First-principles data

formula	system	method	remark	energy of the crystal that it was cut from relative to the bulk monoclinic (P21/c) phase [meV per cation]
free-standing (101)-oriented film of polar orthorhombic HfO2 (Pmn21, 8 cation layers thick)	bare slab, face polarity assigned from the unrelaxed cut, indices in the 3.4 × 5.1 × 3.8 Å basis	HSE06 on r2SCAN+rVV10 geometries	not checked against measurements	135.6
free-standing (100) slab of tetragonal (P42/nmc) Hf0.5Zr0.5O2 with 6 cation layers	indices based on a 3.6 × 3.6 × 5.2 Å unit cell, layered Hf/Zr ordering, bare surfaces	one-shot HSE06 on r2SCAN+rVV10 orbitals and geometries	not checked against measurements	125.5
a free-standing (110) film of 12 cation layers cut from tetragonal (P42/nmc) ZrO2	indexed on a 3.6 × 3.6 × 5.2 Å cell, bare	r2SCAN on r2SCAN+rVV10 geometries	not checked against measurements	79.8